Simulation summary

r2SCAN+U predicts that Tl2MnF4 (I4/mmm, No. 139) has a sizes of spin moments (with spin-orbit coupling, Mn) of 4.23 μB.
r2SCAN+U predicts that CeU2O7 (C2/m, No. 12) has a sizes of spin moments (with spin-orbit coupling, U) of 0.76 μB.
r2SCAN gives V2CrIr9 (P4/mmm, No. 123) a sizes of spin moments (with spin-orbit coupling, V) of 0.24 μB, a sizes of spin moments (with spin-orbit coupling, Cr) of 2.43 μB and a net spin moment (with spin-orbit coupling) of 1.78 μB per formula unit.
r2SCAN predicts that Ni3Pt13 (Amm2) has a sizes of spin moments (with spin-orbit coupling, Ni) of 1.08 μB, a sizes of spin moments (with spin-orbit coupling, Pt) of 0.20 μB and a net spin moment (with spin-orbit coupling) of 5.56 μB per formula unit.
r2SCAN+U predicts that Li4GdUO6 (C2, No. 5) has a sizes of spin moments (with spin-orbit coupling, Gd) of 6.81 μB and a sizes of spin moments (with spin-orbit coupling, U) of 0.83 μB.
r2SCAN predicts that Ni2Pt6Ga (P4_2/mnm, No. 136) has a sizes of spin moments (with spin-orbit coupling, Ni) of 0.88 μB, a sizes of spin moments (with spin-orbit coupling, Pt) of 0.13 μB and a net spin moment (with spin-orbit coupling) of 2.37 μB per formula unit.
r2SCAN+rVV10 gives CeYTe6 (Amm2) a sizes of spin moments (with spin-orbit coupling, Ce) of 0.90 μB and a net spin moment (with spin-orbit coupling) of 0.88 μB per formula unit.
r2SCAN+U gives Ca2TiReO6 (P2_1/m, No. 11) a sizes of spin moments (with spin-orbit coupling, Re) of 1.15 μB.
r2SCAN+rVV10 predicts that Rb3Sc3US8 (R-3m, No. 166) has a sizes of spin moments (with spin-orbit coupling, U) of 1.74 μB.
r2SCAN predicts that CmMnAsO (P4/nmm, No. 129) has a sizes of spin moments (with spin-orbit coupling, Cm) of 6.17 μB and a sizes of spin moments (with spin-orbit coupling, Mn) of 3.82 μB.
r2SCAN+U predicts that CrSn(SO4)2 (C2/m) has a sizes of spin moments (with spin-orbit coupling, Cr) of 3.23 μB.
r2SCAN+rVV10 predicts that Tl2OsBr4Cl2 (C2/m, No. 12) has a sizes of spin moments (with spin-orbit coupling, Os) of 1.04 μB.
r2SCAN+rVV10 predicts that K2MnPo2 (Ibam, No. 72) has a sizes of spin moments (with spin-orbit coupling, Mn) of 4.34 μB.
r2SCAN gives RbTl4Np3O12 (Im-3m, No. 229) a sizes of spin moments (with spin-orbit coupling, Np) of 0.54 μB.
r2SCAN+U predicts that MnInPuCl6 (P-31c) has a sizes of spin moments (with spin-orbit coupling, Mn) of 4.50 μB and a sizes of spin moments (with spin-orbit coupling, Pu) of 4.56 μB.
r2SCAN+rVV10 predicts that Cs2PaBr5F (I4mm, No. 107) has a sizes of spin moments (with spin-orbit coupling, Pa) of 0.71 μB and a net spin moment (with spin-orbit coupling) of 0.94 μB per formula unit.
r2SCAN+U predicts that K4MnNp3O12 (Im-3m) has a sizes of spin moments (with spin-orbit coupling, Mn) of 4.29 μB and a sizes of spin moments (with spin-orbit coupling, Np) of 1.00 μB.
r2SCAN predicts that Th2PuS3 (C2/m, No. 12) has a sizes of spin moments (with spin-orbit coupling, Pu) of 4.72 μB.
r2SCAN gives AgRhTeO6 (P-31c) a sizes of spin moments (with spin-orbit coupling, Rh) of 0.47 μB.
r2SCAN predicts that CeAc2PaN4 (P2/m, No. 10) has a sizes of spin moments (with spin-orbit coupling, Ce) of 0.52 μB.
r2SCAN+rVV10 predicts that HgNpO2(TeO3)2 (C2/m, No. 12) has a sizes of spin moments (with spin-orbit coupling, Np) of 0.75 μB.
r2SCAN+U gives In2NpBr6 (P2_1/c, No. 14) a sizes of spin moments (with spin-orbit coupling, Np) of 2.85 μB and a net spin moment (with spin-orbit coupling) of 2.88 μB per formula unit.
r2SCAN predicts that V4Rh3Ir (Pmc21) has a sizes of spin moments (with spin-orbit coupling, V) of 0.38 μB.
r2SCAN+U+rVV10 gives VI2Br (Amm2, No. 38) a sizes of spin moments (with spin-orbit coupling, V) of 1.86 μB.
r2SCAN predicts that MnNiRhSn (F-43m) has a sizes of spin moments (with spin-orbit coupling, Mn) of 3.96 μB, a sizes of spin moments (with spin-orbit coupling, Ni) of 0.57 μB, a sizes of spin moments (with spin-orbit coupling, Rh) of 0.42 μB and a net spin moment (with spin-orbit coupling) of 4.96 μB per formula unit.
r2SCAN+rVV10 gives Ra2US6 (P4_2/nmc, No. 137) a sizes of spin moments (with spin-orbit coupling, U) of 1.79 μB and a net spin moment (with spin-orbit coupling) of 1.90 μB per formula unit.
r2SCAN predicts that KTlCu2F6 (Fm-3m, No. 225) has a sizes of spin moments (with spin-orbit coupling, Cu) of 0.77 μB and a net spin moment (with spin-orbit coupling) of 1.99 μB per formula unit.
r2SCAN predicts that Cs2Li2PuO4 (C2/m, No. 12) has a sizes of spin moments (with spin-orbit coupling, Pu) of 3.38 μB.
r2SCAN predicts that YNiRhSn (F-43m) has a sizes of spin moments (with spin-orbit coupling, Ni) of 0.29 μB.
r2SCAN+rVV10 predicts that K2Pa2USe6 (C2/m, No. 12) has a sizes of spin moments (with spin-orbit coupling, Pa) of 1.12 μB, a sizes of spin moments (with spin-orbit coupling, U) of 2.49 μB and a net spin moment (with spin-orbit coupling) of 5.74 μB per formula unit.
r2SCAN predicts that Li3ScNp2Se6 (C2/m, No. 12) has a sizes of spin moments (with spin-orbit coupling, Np) of 3.57 μB and a net spin moment (with spin-orbit coupling) of 7.76 μB per formula unit.
r2SCAN+rVV10 predicts that Cs2PaSe3 (Cmcm, No. 63) has a sizes of spin moments (with spin-orbit coupling, Pa) of 0.75 μB and a net spin moment (with spin-orbit coupling) of 0.97 μB per formula unit.